Calculated properties

C5Ta2WZr2 (C2/m), neutral hydrogen interstitial defect, 30 atoms per supercell by PBEsol (remark: doubtful: it relaxed to a cell whose proportions differ from the given one's by over 8%) => electronic DOS in a window of about ±0.4 eV centered on the Fermi energy 0.270 states/eV per atom
NiAl8 (I4/mmm), neutral Ni-on-Al antisite (next to 11 Al and 1 Ni), 27-atom cell by HSE06 => electronic DOS in a window of about ±0.4 eV centered on the Fermi energy 0.356 states/eV per atom
L12 TaCo3 (Pm-3m), Fe substituting for Ta, 1 in 8 by r²SCAN => electronic DOS in a window of about ±0.4 eV centered on the Fermi energy 0.638 states/eV per atom, spin polarisation near the Fermi level -80.59 %, M_tot per cell 21.13 μB, largest atomic spin magnetic moment 3.075 μB
Al5As3InP3 (P3m1), substitutional tin on the aluminum site (site 4 of 5), 20% Sn-doped by PBEsol => electronic DOS in a window of about ±0.4 eV centered on the Fermi energy 0.308 states/eV per atom
Mg6YAg4 (P-6m2), Au substituting for Mg (4-fold site), 1 in 18 by HSEsol => electronic DOS in a window of about ±0.4 eV centered on the Fermi energy 0.353 states/eV per atom
Zr4PtSi (P4/mcc), neutral Pt-on-Zr antisite, 24-atom cell by r²SCAN+rVV10+SOC => electronic DOS in a window of about ±0.4 eV centered on the Fermi energy 0.817 states/eV per atom
Ag2PdY3 (P-3m1) by optB88-vdW => electronic DOS in a window of about ±0.4 eV centered on the Fermi energy 0.745 states/eV per atom
rock-salt hafnium(III) nitride, substitutional manganese on the hafnium site, 3.7% Mn-doped by AM05 (remark: doubtful: the run may have ended in a false, metastable or unconverged electronic or spin state) => electronic DOS in a window of about ±0.4 eV centered on the Fermi energy 0.355 states/eV per atom, M_tot per cell 0.000 μB, largest atomic spin magnetic moment 0.001 μB
AgCu2GaSc4 (R-3m), substitutional palladium on the silver site, 1/4 substitution by MS-B86bl => electronic DOS in a window of about ±0.4 eV centered on the Fermi energy 0.703 states/eV per atom
AlZn3 (I4/mmm), neutral zinc on the aluminum site, 32 atoms per supercell by HSE06 => electronic DOS in a window of about ±0.4 eV centered on the Fermi energy 0.258 states/eV per atom
MnPt2Pd6 (C2/m) by r²SCAN (remark: not the ground state) => electronic DOS in a window of about ±0.4 eV centered on the Fermi energy 1.066 states/eV per atom, spin polarisation near the Fermi level -3.08 %, largest atomic spin magnetic moment 4.221 μB
CaPt2In7 (I4/mmm), neutral In vacancy (12-fold site), 30-atom cell by SOGGA => electronic DOS in a window of about ±0.4 eV centered on the Fermi energy 0.431 states/eV per atom
GaNiTa (P31m), substitutional tin on the gallium site, 1/9 substitution by PBEsol => electronic DOS in a window of about ±0.4 eV centered on the Fermi energy 0.618 states/eV per atom
PPd2 (Cmc2_1) by r²SCAN => electronic DOS in a window of about ±0.4 eV centered on the Fermi energy 0.319 states/eV per atom
ZrTi3Pt4Si4 (Pm), neutral Pt vacancy (site 3 of 4), 24-atom cell by rMS-RPBEl => electronic DOS in a window of about ±0.4 eV centered on the Fermi energy 0.452 states/eV per atom
Ge2TiV2 (P4/mbm) by r²SCAN+rVV10 => electronic DOS in a window of about ±0.4 eV centered on the Fermi energy 0.512 states/eV per atom